At the PBE+D3(BJ) level, ZrNBr (zirconium nitride bromide) (space group Pmmn) ((001) biaxial strain, ε = +0.8%) shows a calculated energy gap of 1.73 eV.
According to r²SCAN, Si2GeSn (space group R3m) has a calculated energy gap of 0.19 eV.
According to HSE06@PBE, Zn2SSe (space group P-4m2) has a calculated energy gap of 2.75 eV.
At the DFT-LDA level, In2GaSb3 (indium gallium antimonide) (space group P3m1) (uniaxially strained by -3% along [0001]) shows a calculated energy gap of 0.00 eV.
According to DFT-LDA, the Fe-Pt-Pd-Ni compound Fe2Pt3PdNi2 (space group Pmm2) (uniaxially strained by -0.8% along [001]) has a calculated energy gap of 0.00 eV.
At the HSE level, a sheet of SbI3 (antimony triiodide) shows a calculated energy gap of 2.81 eV.
According to GGA-PBEsol, Si3Sb4 (space group P63/m) (-1.5% uniaxial strain along [1-100]) has a calculated energy gap of 0.00 eV.
At the GGA-PBE level, Ag2TaNbO6 (silver tantalum niobium oxide) (space group R3) shows a calculated energy gap of 1.64 eV.
According to rev-vdW-DF2, InB7N8 (space group Imm2) has a calculated energy gap of 0.00 eV.
At the HSE06@PBE level, YGaAlN3 (space group Cm) (+3% uniaxial strain along [100], other dimensions held) shows a calculated energy gap of 3.76 eV.
At the HSE06@PBE level, Sn3PtS8 (tin platinum sulfide) (space group R-3m) ((0001) biaxial strain, ε∥ = +1.6%, ε⊥ = 0) (remark: doubtful: the step to a band edge, which was taken from another method's bands, may not hold here) shows a calculated energy gap of 1.82 eV.
According to optB88-vdW, Y2AlN3 (yttrium aluminum nitride) (space group Immm) has a calculated energy gap of 0.73 eV.